Calculated properties

## arsenic dangling bond (backed by two gallium atoms and one indium atom) with added hydrogen near the interface of In₀.₅Ga₀.₅As(110) with Al₂O₃, distance into In₀.₅Ga₀.₅As from interface 1: 0.6 Å (upper (110) face of In₀.₅Ga₀.₅As, Al₂O₃ overlayer)
HSE results
remark: one site in one model; one charge is only metastable; a lower structure may be missing; this method missed its lab check
Fermi level position above the In₀.₅Ga₀.₅As VBM where the stable charge state changes between +1 and 0: -0.23 eV

## Be-Si co-doped wurtzite GaN with 8.33% Be and 8.33% Si on the cation sites, σ = 0, single SQS configuration, Ga₄₀Be₄Si₄N₄₈
r²SCAN results
remark: the same calculation in r2SCAN+rVV10 missed its lab check
ordinary component of the high-frequency dielectric tensor, E ⊥ c: 5.21
electronic dielectric constant along [0001]: 5.39

## amorphous SiO2 with 4.1 OH per nm², band of the O-H stretch of hydrogen-bonded OH bonded to Hf and Si (one mode per cell) at the reacting site before the step O-H* + O-HfCl3* → (O)2HfCl2* + HCl (earlier: HfCl4 binds at O-H and loses Cl as HCl), 1.5 nm² cell
rev-vdW-DF2 results
remark: not checked against measurements; one small patch, and a learned potential made the glass
infrared band strength per cell for out-of-plane polarisation: 98 km/mol

## gaseous CHCl2I, name: dichloroiodomethane
ωB97X-D3(BJ) results
C–H interatomic distance: 1.083 angstrom
C–Cl interatomic distance (central atom to ligand): 1.755 angstrom
C–I interatomic distance: 2.122 angstrom
angle between two C–Cl bonds: 111 °
Cl–C–H angle: 108 °
Cl–C–I angle: 111 °

## Al(CH₃)₂Cl₂ on Al-terminated Al₃Ti(110)
rev-vdW-DF2 results
remark: this method missed its lab check
formation energy (reference phases: Al(s), CH₄(g), HCl(g), H₂(g)): -2.46 eV

## amorphous multicomponent oxide with In, Ga and Zn cations in a mole ratio of 4:1:1, O atom (bonded to 3 In; 2.96 Å from the defect) at an O vacancy holding two H (charge 0; as two H on metals; the missing O was bonded to 3 In and 1 Zn; nearest metals In at 2.1 Å, In at 2.1 Å, In at 2.1 Å, In at 3.3 Å and In at 3.8 Å)
r²SCAN results
remark: not checked against measurements; a learned potential made the glass; includes a lasting rearrangement of the glass; with the core hole its sign may differ
ΔEB(O 1s, initial state) with respect to the pristine-film O average: -0.36 eV
defect-induced initial-state shift in the O 1s binding energy of the same atom: 0.05 eV

## anatase TiO2 with 1 Mg for Ti and 1 W for Ti in 8 formula units, lowest arrangement found, stress-free, space group P-42m
DD-PBE0 on r2SCAN+rVV10 geometries results
remark: not checked against measurements
computed band gap Eg: 3.7 eV

## Al at the Ir(111)/β-Si₃N₄(0001) coincidence interface, most stable interstitial configuration, interfacial area of 1.60 nm² per solute, 25:3 surface-cell matching, rotated 30°, strains of 3.2% and 3.2% applied to Si₃N₄
r²SCAN results
remark: not checked against measurements; an idealized interface, with no sites tried inside the Si3N4
energy of the segregated solute minus that of the solute on a substitutional site in bulk Ir: -0.66 eV

## N dangling bond (backed by two Si) near the interface of Si₃N₄ on the polar faces of Al₀.₂₅Ga₀.₇₅N, 5.5 Å into the amorphous Si3N4 from interface 1, the metal face, (0001), of Al0.25Ga0.75N against Si3N4, total charge 0, reaction: N• + H2 → N-H + H
HISS results
remark: one path at one site in one model; an end point may not be fully relaxed; the path dips below its end; not checked against measurements
reaction energy: -1.06 eV

## gaseous HfCl2(OiPr)⁺, singlet, cation of: dichloro(isopropoxo)hafnium
ωB97X-D3(BJ) results
Hf–Cl interatomic distance (central atom to ligand): 2.282 angstrom
Hf–O interatomic distance: 1.827 angstrom
angle between two Hf–Cl bonds: 112 °
Cl–Hf–O angle: 110 °

## Nb(110) with 3.3×10¹⁴ cm⁻² Cl adsorbed on the terrace, etch step *NbO + *Cl → NbOCl(g) (the Nb is an adatom, and takes Cl from the terrace), simulation cell with a 1.23 nm² cross-section parallel to the surface
RPBE//r2SCAN+rVV10 results
remark: not checked against measurements
backward barrier from the adsorbed product state: 0.18 eV

## gaseous CH2CHNCH2, at 10 Pa with 100 Pa N₂ as the bath gas
unimolecular rate theory on CCSD(T)//PBE0-D3(BJ) results
remark: the same calculation in ωB97M-V missed its lab check on main-group rates; faster routes may be missing
lg(k_upper / s⁻¹) at 100 °C, one-step unimolecular decomposition, sum over channels: -31.7
lg(k_upper / s⁻¹) at 200 °C, one-step unimolecular decomposition, sum over channels: -21.2
lg(k_upper / s⁻¹) at 300 °C, one-step unimolecular decomposition, sum over channels: -14.4
lg(k_upper / s⁻¹) at 400 °C, one-step unimolecular decomposition, sum over channels: -9.8
lower-limit temperature for total one-step unimolecular decomposition at 0.01 s⁻¹: 705 °C